Computed values

Q: What does PBEsol on HSE06 geometries give for a pair made of a titanium-for-zirconium substitution and a silicon-for-zirconium substitution in monoclinic ZrO2 [No. 14] (charge +1, spin 1/2, about C1 symmetry, nucleus: Zr with 7 O at 2.04 to 2.27 Å, 2.24 Å from the atom with the most spin) (remark: a lower, rearranged state exists; the isotropic part lacks core polarization)?
A: The ⁹¹Zr anisotropic hyperfine coupling constant b (A∥ = a + 2b) is 0.23 MHz.